Simulation summary

K2HfH6 (P-62m), (10-10) surface, 5.4 Å film | DFT (PBEsol) | electron affinity (EA) 0.7 eV
SnZnSeTe, sheet | DFT (PBEsol) (remark: doubtful) | electron affinity (EA) 4.7 eV
Cs3RbNa2As2 (P3m1), (11-20) surface, 10.8 Å film | DFT (r2SCAN) | electron affinity (EA) 2.0 eV
GaAl₃BAs₅ (Imm2, no. 44), (100) surface plane, 7.7 Å thick film | HSEsol | electron affinity (EA) 4.3 eV
SmSeO₃Cl (Pnma, no. 62), (010) surface plane, 3.6 Å thick film | DFT (r2SCAN) | electron affinity (EA) 5.9 eV
Ba₂UCuO₆ (I4/m, no. 87), (100) surface plane, 5.7 Å thick film | HISS | electron affinity (EA) 2.4 eV
Cs₃GaF₆ (R3̄, no. 148), (112̄0) surface plane, 10.1 Å thick film | DFT (PBEsol) (remark: doubtful: the cells may differ in a second way, such as a distortion that only some of them made, so their differences needn't come from the stated change) | electron affinity (EA) 1.7 eV
HfVO₄ (P2₁/c, no. 14), (010) surface plane, 7.7 Å thick film | DFT (PBEsol) (remark: doubtful) | electron affinity (EA) 5.2 eV